* cesium zirconium oxide (Cs2ZrO3) (Cmcm), neutral oxygen-site vacancy (6-fold site), pure-element reservoirs, 36-atom supercell: vdW-DF2 (remark: doubtful: it includes the strain energy of another functional's geometry) energy of formation 6.80 eV
* silver cadmium aluminum sulfide (AgCd2AlS4) (I-42m): PBEsol average volume per atom 22.6 Å^3/atom
* CrAl2 (Cmcm), Sn substituting for Al (next to 8 Al and 6 Cr), 1 in 32: r2SCAN+rVV10 N(E) within ~0.4 eV of E_F 0.336 states/eV per atom, spin polarization P close to the Fermi level -2.27 %, net spin magnetisation per cell 0.378 Bohr magnetons, maximum local spin moment 2.413 Bohr magnetons
* CuSbTe (P213), phosphorus substituting for tellurium, site fraction 1/8: HSE06 substitution energy 0.59 eV
* intermetallic La3Bi7, slab cut parallel to the (010) plane, ~13 Å thick: HSE06 N(E) within ~0.2 eV of E_F 0.433 states/eV per atom
* magnesium yttrium nitride (MgY3N) (Pm-3m), neutral oxygen at an interstitial site, 40 atoms per supercell: HSE06 N(E) within ~0.4 eV of E_F 0.583 states/eV per atom
* intermetallic Ag6ZnSn2 (Immm): HSE06 (remark: doubtful: it includes the strain energy of another functional's geometry) E_f 0.06 eV/atom
* tin oxide (Sn2O3) (R-3), nanosheet, thickness 1 layer: sX-LDA electron affinity χ 2.53 eV
* calcium zinc germanide (CaZn4Ge3) (P4/mmm), silicon substituting for germanium (8-fold site), site fraction 1/12: r2SCAN+SOC N(E) within ~0.4 eV of E_F 0.173 states/eV per atom
* intermetallic YFeIn5 (P4/mmm): BLYP N(E) within ~0.4 eV of E_F 0.481 states/eV per atom, maximum local spin moment 2.056 Bohr magnetons
* Ca3PtAl3Sn2 (P-62m), (10-10) surface, 6.3 Å film: vdW-DF3-opt1 (remark: doubtful) N(E) within ~0.2 eV of E_F 0.828 states/eV per atom
* intermetallic Sc4Rh2PdZn (R-3m), neutral zinc-site vacancy, pure-element reservoirs, 32-atom supercell: HSE06 (remark: doubtful: it includes the strain energy of another functional's geometry) energy of formation 0.66 eV
* Nb2RhCo2 (P4/mbm): HSE06 N(E) within ~0.4 eV of E_F 0.497 states/eV per atom
* intermetallic SrCa2LaIr (P4/mmm), neutral calcium-on-strontium antisite, pure-element reservoirs, 30-atom supercell: r2SCAN energy of formation 0.01 eV
* L12 Ni3Si, iridium substituting for silicon, site fraction 1/8: r2SCAN+SOC N(E) within ~0.4 eV of E_F 0.834 states/eV per atom
* KTiO6I (P312): LDA (remark: doubtful) directionally averaged hole effective mass (harmonic mean) 5.385 m_e